Computed values

## gaseous WSF⁻, triplet, anion of: fluorosulfidotungsten
ωB97X-D3(BJ) results
remark: a ground state's spin is unsure
Hirshfeld charge of the tungsten atom: -0.16 e
Hirshfeld charge of the sulfur atom: -0.52 e
Hirshfeld charge of the fluorine atom: -0.32 e
spin population (Hirshfeld) of the tungsten atom: 2.08
spin population (Hirshfeld) of the sulfur atom: -0.09
spin population (Hirshfeld) of the fluorine atom: 0.00

## Cl-terminated Si(001)-(2×1), reaction BH3(g) + Cl* → BH2* + HCl(g) (exchange with a surface group; the two bonds swap partners) at a surface Si atom, 2.36 nm² supercell
rev-vdW-DF2//r2SCAN+rVV10 results
remark: not checked against measurements
ΔE_ads of the pre-reaction complex (negative when bound): -0.22 eV
energy of reaction ΔE_r (reactants and products both separated): 0.65 eV
energy change on going from infinitely separated reactants to surface-bound products, before any desorb: 0.22 eV
volatile by-product desorption energy: 0.43 eV

## SiO2(101) surface (α-cristobalite) bearing 4.9 OH/nm² as single silanols, reaction O-InMe2* + O3 → O-InMe(CH2-OOOH)* (oxidant's insertion; following O-H* + InMe3 → O-InMe2* + CH4; the grafted In is bonded to one O and one OH of the surface), 1.63 nm² surface cell
ωB97M-V//r2SCAN+rVV10 results
remark: not checked against measurements; an electron probably moves on adsorption; one determinant describes ozone poorly; the surface has already gained unpaired spins
transition-state energy relative to the adsorbed state: 1.16 eV
ΔE‡_overall, largest rise from any state to a subsequent one: 1.16 eV

## dissociation step *COH → *OH + *C on the (110) facet of W
r2SCAN+rVV10//rev-vdW-DF2 results
remark: the same calculation in rev-vdW-DF2 missed its lab check
forward activation barrier from the adsorbed reactant: 0.75 eV

## a-InGaZnO4, O atom (bonded to 1 In, 1 Ga and 2 Zn; 3.61 Å from the defect) at interstitial H (charge +1; as a hydroxyl; nearest metals Ga at 2.4 Å, In at 2.6 Å, Ga at 2.8 Å, Ga at 2.9 Å and Zn at 3.0 Å)
HSE06 on r2SCAN geometries results
remark: such values missed their lab check; a learned potential made the glass; includes a lasting rearrangement of the glass
¹⁷O NMR quadrupolar coupling parameter C_Q: 2.47 MHz

## Cl on the Ni site at the (110) twin boundary in MnP-type NiSi, 1.47 solutes per nm² of boundary
DFT-PBEsol results
remark: not checked against measurements
lowest segregation energy relative to the same kind of site in bulk NiSi (negative if bound): -1.14 eV

## phosphosilicate glass with one P to eight Si (modelled as Si32P4O74), reaction P=O + NH3 → P(NH2)-OH of one molecule with one P=O bond, at one 1.45 Å bond picked for a low transition state and for a low product, with the attacked P bonded to 4 O, and the double bond's O to 1 P
r2SCAN+rVV10 results
remark: this method missed its lab check on reaction energies; the glass is a bond-switching model
Gibbs free energy of reaction at 25 °C with each gas at 1 bar: 0.56 eV
Gibbs free energy of reaction at 400 °C with each gas at 1 bar: 1.19 eV
Gibbs free energy of reaction at 900 °C with each gas at 1 bar: 1.99 eV

## bare Ru(0001) surface, reaction Hf(NO3)4 → HfN4O12* (with its ring open) at a full inhibitor layer of butanethiol (bound by BuSH → C4H9S* + ½ H2; 5.7 per nm²), 1.57 nm² supercell, gas pressure 10 Pa
transition-state theory on optB88-vdW//r2SCAN+rVV10 results
remark: not checked against measurements; an unconfirmed saddle; the adsorbed precursor is ionized, so this holds only at about one per cell; the inhibitors move aside, over an unknown barrier; with estimated vibrations
k_B T² d ln k/dT for the reaction from the adsorbed state at 250 °C: 2.65 eV
common logarithm of the forward reaction rate coefficient (per second, from the adsorbed state) at 250 °C: -13.6

## gas-phase ion-pair formation e⁻ + AlMeBr2 → AlBr2⁻ + CH3⁺ + e⁻
PBE0-D3(BJ)//ωB97X-D3(BJ) results
remark: not checked against measurements
thermochemical onset at 0 K: 10.97 eV

## α-quartz germanium dioxide, Mg_Ge
DFT-HSE06 results
emission FWHM at 300 K for electron capture in charge state -1: 0.74 eV

## one Li atom on unsupported monolayer 1H-MoS2 with a 21.8° tilt boundary of pentagon-heptagon pairs, S-S bonded
r2SCAN+rVV10 results
remark: this method missed its lab check
adsorption energy at the most stable site, relative to the isolated atom (positive = bound): 3.04 eV
energy at the penetration transition state, referenced to the free atom: -1.89 eV
E_f at the lowest-energy site (μ_Li = bulk Li): -1.42 eV
transition-state energy for passing through the sheet, relative to bulk Li: -0.27 eV
energy relative to an adatom on the pristine sheet at its deepest site: -1.14 eV
energy change from an adatom on the pristine sheet to the transition state for crossing the sheet: 0.02 eV

## bulk solid La2O3 (space group P-3m1), etch reaction 1/2 La2O3(s) + 3 Hhfac(g) → La(hfac)3(g) + 1.5 H2O(g)
r2SCAN+rVV10 results
net reaction energy per atom removed: -0.81 eV